formula; system; method; remark; result
GaF3(01-12) at its fivefold site; ligand transfer F* + SiCl3(CH3) → Cl* + SiFCl2(CH3), which hands Cl to a top Ga atom (originally bonded to 5 F), 2.01 nm² cell; ωB97M-V//r2SCAN+rVV10; "not checked against measurements; the ligand ends on another atom"; ΔE_rxn from the most strongly bound state found to the separated products 0.83 eV
α-cristobalite SiO2(101) with 4.9 single silanols per nm²; reaction O-H* + ScCp3 → O-Sc(C5H5)2* + CpH (first ligand exchange), 1.63 nm² cell; HSE06-D3(BJ)//r2SCAN+rVV10 with a ωB97M-V cluster correction; not checked against measurements; "reaction energy with reactants and products at infinite separation -1.21 eV; reaction energy from isolated reactants to adsorbed products (before desorption) -1.82 eV; energy required to desorb the gaseous product 0.61 eV"
reaction CO2* → CO* + O* on Ir(211) precovered with 7.3 CO per nm²; in-plane cell area 1.09 nm²; rev-vdW-DF2; "not checked against measurements; the layer rearranges into a lower form than its reference; the layer rearranges into a higher form than its reference, and a lower one may exist; the layer has a lower arrangement that the search missed"; reaction energy with each species adsorbed separately -0.68 eV
Ta(110) at a terrace loading of 7.3 F/nm²; etch step *TaOF2 + *F → TaOF3(g) (the Ta is an adatom, and takes F from the terrace), surface area of 1.23 nm² per cell; rev-vdW-DF2//r2SCAN+rVV10; "not checked against measurements; its electronic state is in doubt"; "ΔE to the separated products 2.81 eV; ΔE to the adsorbed final state, prior to desorption 0.48 eV; E_rxn to the adsorbed product (lowest-energy configuration found) 0.03 eV"
step with initial state cyclo[C(O)CCHCH2CHCCH2CH2]* and final state CCHCH2CHCCH2CH2CO* on Pt (111); -; rev-vdW-DF2; not checked against measurements; reaction energy with each species adsorbed separately -0.65 eV
SiHCl3* → SiHCl2* + Cl* on Ni/Si-terminated NiSi(111) with 8.6 preadsorbed CO per nm²; in-plane cell area 1.16 nm²; r2SCAN+rVV10//rev-vdW-DF2; "not checked against measurements; the surface itself rearranges; the layer rearranges into a higher form than its reference, and a lower one may exist"; reaction energy with each species adsorbed separately 0.00 eV
diamond(001)-2×1, otherwise covered with H; reaction CH3* + H* → CH4(g) (recombinative desorption) at the two atoms of one dimer (C-CH3 and C-H), A = 1.01 nm² per surface cell; rev-vdW-DF2//r2SCAN+rVV10; not checked against measurements; "E_rxn to fully separated products 2.83 eV; energy change of reaction up to the adsorbed products 2.70 eV; ΔE_des of the gaseous product 0.13 eV"
amorphous SiC:H dielectric whose H atomic fraction is 42% (represented by Si40C44H60); reaction Si-CH3 + H2S → Si-SH + CH4 of one molecule with one Si-CH3 bond, a single Si–C bond of 1.87 Å picked for a low-lying TS, where the attacked Si has 1 H and 3 C neighbours and the leaving C has 3 H and 1 Si, inclined at 107°, 112° and 114° to the bond; rev-vdW-DF2 on r2SCAN+rVV10 geometries; "the same calculation in r2SCAN+rVV10 missed its lab check on reaction energies; the glass is a bond-switching model"; ΔE_rxn (vs. free molecule + empty glass, by-product removed to the gas phase, negative = favourable) -0.80 eV
bond cleavage in adsorbed SiH2I2 yielding SiH2I* + I* on the Mo/Si termination of tetragonal MoSi2(110); -; optB88-vdW//rev-vdW-DF2; not checked against measurements; reaction energy with each species adsorbed separately -0.14 eV
breakdown of CCHCHCHC* into CHCHC* and CHC* on an Rh(211) surface carrying a preadsorbed O layer of 5.6 atoms per nm²; in-plane cell area 1.07 nm²; rev-vdW-DF2; "not checked against measurements; the layer rearranges into a higher form than its reference, and a lower one may exist; the search may have missed a lower arrangement of the layer"; reaction energy with each species adsorbed separately 0.70 eV
reaction Ru(Me-amd)2(CO)2* → Ru(Me-amd)(CO)2* + Me-amd* on Ru(10-15) precovered with 23.6 B per nm²; 1.69 nm² cell, Me-amd: N,N'-dimethylacetamidinate; rev-vdW-DF2; "this method puts whole depositions too far uphill; the search may have missed a lower arrangement of the layer"; reaction energy with each species adsorbed separately -4.32 eV
reaction Cu(CF3C(O)CC(CF3)O)(hfac)* → Cu(hfac)* + CF3C(O)CC(CF3)O* on Al/Cu-terminated η2-CuAl(001) (axes b < c < a); hfac: hexafluoroacetylacetonate; RPBE//rev-vdW-DF2; this method puts whole depositions too far uphill; reaction energy with each species adsorbed separately -0.69 eV